Calculated properties

compound  space group  theory  result
PbHgNaSb  F-43m  DFT-r2SCAN  unit-cell edge length a 7.696 Å; ρ 8.050 g/cm³; average nearest-neighbor distance ⟨dNN⟩ 3.333 Å
V2Ti2Si2C  Cm  DFT-r2SCAN  unit-cell edge length a 10.01 Å; lattice parameter b 2.984 Å; lattice parameter c 7.236 Å; ρ 4.747 g/cm³; average nearest-neighbor distance ⟨dNN⟩ 2.164 Å; cell angle beta (conventional cell) 120.7 degrees